compound & case & theory & remark & result \\
\hline
CdTe & Cd on the Te site (Cd$_{Te}$), charge 0, atom: Cd with 4 Cd at 2.83 to 2.90 Å, part of the defect & r2SCAN ΔSCF & such values missed their lab check, which had only other elements & core-level Cd 3d binding-energy shift (relative to the perfect crystal) 0.16 eV; initial-state part of the Cd 3d shift (relative to the perfect crystal) 0.29 eV; final-state (screening) part of the Cd 3d shift (relative to the perfect crystal) -0.13 eV \\
GaN & pair made of a Cd substitutional on Ga and an Al substitutional on Ga (Cd$_{Ga}$–Al$_{Ga}$), charge -1, atom: Cd with 4 N at 2.18 to 2.19 Å, part of the defect & HSE06 ΔSCF on r2SCAN geometries & such values missed their lab check, which had only other elements & core-level Cd 3d binding-energy shift (relative to Cd on Ga's site at charge -1) 0.03 eV \\